Calculated properties

Q: What does mTASK give for CsLiHgF6 in P-31c?
A: The density of states N(E) averaged over approximately EF ± 0.4 eV is 0.609 states/eV per atom.

Q: What does HSE06 give for NbPt in Pnma (on the lattice of NbCo)?
A: The density of states N(E) averaged over approximately EF ± 0.4 eV is 0.457 states/eV per atom.

Q: What does PBEsol give for Hf2SnV2S10 in P-3m1 (on the lattice of Hf2SnV2Se10)?
A: The density of states N(E) averaged over approximately EF ± 0.4 eV is 0.418 states/eV per atom, the degree of spin polarisation around EF is 82.85 % and the largest single-site spin moment (m_max) is 1.594 μ_B.

Task: estimate the WC result for Au7Ag2In2 in C2/m (-0.5% uniaxial strain along [001]).
Answer: density of states N(E) averaged over approximately EF ± 0.4 eV 0.305 states/eV per atom

Task: estimate the TM result for C4N5O3 in P-1 (at 4.5 GPa).
Answer: density of states N(E) averaged over approximately EF ± 0.4 eV 0.201 states/eV per atom

Q: What does LDA give for Sc4TeS2 in Cmcm (+1.5% biaxial strain in the (010) plane)?
A: The density of states N(E) averaged over approximately EF ± 0.4 eV is 0.650 states/eV per atom.

Q: What does HSE03 give for RuFeCoGa in P4/nmm?
A: The density of states N(E) averaged over approximately EF ± 0.4 eV is 0.449 states/eV per atom, the degree of spin polarisation around EF is -20.07 % and the largest single-site spin moment (m_max) is 3.286 μ_B.

Task: estimate the PBEsol result for WCr10 in C2/m (+1% biaxial strain in the (010) plane, other dimensions held).
Answer: density of states N(E) averaged over approximately EF ± 0.4 eV 0.781 states/eV per atom, elastic strain energy 4.895 meV/atom and ⟨σ∥⟩ (tension positive) 6.559 GPa

Q: What does r²SCAN give for Sc2W2BC2 in P1 (+1.6% biaxial strain in the (001) plane, other dimensions held)?
A: The density of states N(E) averaged over approximately EF ± 0.4 eV is 0.414 states/eV per atom and the ⟨σ∥⟩ (tension positive) is 6.789 GPa.

Q: What does PBEsol give for Ta2V2CrRh in Pm?
A: The density of states N(E) averaged over approximately EF ± 0.4 eV is 0.782 states/eV per atom.

Q: What does AM05 give for Pd2AgCu3 in Fddd?
A: The density of states N(E) averaged over approximately EF ± 0.4 eV is 0.383 states/eV per atom.

Task: estimate the SOGGA result for HfZr2Ru4Ge2Si2 in Immm.
Answer: density of states N(E) averaged over approximately EF ± 0.4 eV 0.617 states/eV per atom

Task: estimate the rVV10 result for niobium(IV) telluride in P-6m2 (-3% uniaxial strain along [1-100], other dimensions held).
Answer: density of states N(E) averaged over approximately EF ± 0.4 eV 0.809 states/eV per atom, elastic strain energy 7.198 meV/atom and tension-positive uniaxial stress -3.030 GPa

Q: What does PBEsol give for FePtBi6 in C2/m?
A: The density of states N(E) averaged over approximately EF ± 0.4 eV is 0.526 states/eV per atom.

Q: What does PBEsol give for TiMoCo6 in I4/mmm?
A: The density of states N(E) averaged over approximately EF ± 0.4 eV is 1.093 states/eV per atom.

Q: What does r²SCAN give for TaW4MoN6 in P-6m2 (+3% biaxial strain in the (11-20) plane)?
A: The density of states N(E) averaged over approximately EF ± 0.4 eV is 0.504 states/eV per atom and the ⟨σ∥⟩ (tension positive) is 20.52 GPa.

Task: estimate the HSE06 result for D022 CrNi3.
Answer: density of states N(E) averaged over approximately EF ± 0.4 eV 0.427 states/eV per atom, degree of spin polarisation around EF -32.53 % and largest single-site spin moment (m_max) 3.621 μ_B

Q: What does r2SCAN+rVV10 give for Ni10SnSiSe4 in Cmmm (-2.4% uniaxial strain along [001], other dimensions held)?
A: The density of states N(E) averaged over approximately EF ± 0.4 eV is 0.556 states/eV per atom, the elastic strain energy is 4.458 meV/atom and the tension-positive uniaxial stress is -4.314 GPa.

Task: estimate the HSEsol result for In8N4P2SbAs in Cm.
Answer: density of states N(E) averaged over approximately EF ± 0.4 eV 0.095 states/eV per atom

Task: estimate the WC result for Ag2CuNTe4 in P-42_1m.
Answer: density of states N(E) averaged over approximately EF ± 0.4 eV 0.527 states/eV per atom

Q: What does HSE06 give for Pb3ZrTiRuO9 in Amm2 (+2.4% biaxial strain in the (100) plane, other dimensions held)?
A: The density of states N(E) averaged over approximately EF ± 0.4 eV is 0.061 states/eV per atom, the degree of spin polarisation around EF is -99.98 %, the largest single-site spin moment (m_max) is 1.241 μ_B, the elastic strain energy is 12.32 meV/atom and the ⟨σ∥⟩ (tension positive) is 5.661 GPa.

Task: estimate the PBEsol result for LaSc2O4 in Cmcm.
Answer: density of states N(E) averaged over approximately EF ± 0.4 eV 0.280 states/eV per atom, Voigt–Reuss–Hill shear modulus 87.91 GPa, Young's modulus (Voigt–Reuss–Hill average) 225.0 GPa, Poisson's ratio from the Hill-averaged bulk and shear moduli 0.280, longitudinal sound velocity vl (polycrystalline) 7.180 km s⁻¹ and aggregate shear-wave velocity VS 3.969 km s⁻¹

Task: estimate the PBEsol result for Sr3TiFe2O9 in P4/mmm (+1.6% uniaxial strain along [110]).
Answer: density of states N(E) averaged over approximately EF ± 0.4 eV 0.206 states/eV per atom, degree of spin polarisation around EF -33.86 %, largest single-site spin moment (m_max) 2.674 μ_B, elastic strain energy 2.242 meV/atom and tension-positive uniaxial stress 4.188 GPa

Task: estimate the rev-vdW-DF2 result for Nb2Sn3SSe9 in P3m1.
Answer: density of states N(E) averaged over approximately EF ± 0.4 eV 0.320 states/eV per atom